Simulation summary

According to r2SCAN+D3(BJ), Zr2HfS2Se2Te2 (space group #5) has a volume of 27 Å³/atom.